With PBEsol on r2SCAN+rVV10 geometries, we obtain for Ce_Hf at the 180° domain wall on (010) in polar orthorhombic Hf0.5Zr0.5O2 (space group Pca2_1) (wall: locally Pbca with tetragonal pattern reversed and polar layers in register, cation order: alternating planes along c, charge: 0, defect position: (0, 0, 0) in nonpolar parent cell, wall area per defect: 53 Å²) (remark: not checked against measurements) a defect-to-DW binding energy (positive means attraction) of 0.014 eV and a magnitude of the defect energy difference between the two domains of 0.000 eV.